First-principles data

1. alpha-cristobalite SiO₂ (101) surface carrying 4.9 × 10¹⁴ single silanols/cm², band of the Hf-Cl stretch of Cl bonded to Hf (one mode per cell) at the reacting site after the step Zn-O-H* + HfCl4 → Zn-O-HfCl3* + HCl (earlier: ZnMe2 binds at O-H and loses Me as CH4, then H2O replaces the grafted group's Me with OH, releasing CH4), in-plane cell area of 1.6 nm²: rev-vdW-DF2 (remark: the product may have lower forms) average length of the bonds undergoing the stretching vibration 2.370 Å
2. amorphous Si₃N₄ surface carrying 4.3 × 10¹⁴ NH₂/cm² and 4.3 × 10¹⁴ NH/cm², band of the antisymmetric C-H stretch of CH3 bonded to N (the highest in wavenumber of 3 such; 2 modes per cell) at the reacting site after the step N-H* + Hf(NMe2)4 → N-Hf(NMe2)3* + HNMe2, in-plane cell area of 1.2 nm²: r2SCAN+rVV10 (remark: one small patch, and a learned potential made the glass; the product may have lower forms) average length of the bonds undergoing the stretching vibration 1.090 Å, Cartesian interatomic force constant along the bond 30.3 eV/Å²
3. Si(100)-(2×1), with one H on each dimer atom, band of the symmetric Si-Cl stretch of Cl bonded to Si (mixed with the Si-Si stretch of Si bonded to three Cl and Si; motion of the slab's own bonds; one mode per cell) at the reacting site after the step Si-H* + SiCl4 → Si-SiCl3* + HCl, 1.2 nm² cell: r2SCAN+rVV10 (remark: the product may have lower forms) average length of the bonds undergoing the stretching vibration 2.049 Å, Cartesian interatomic force constant along the bond 14.5 eV/Å²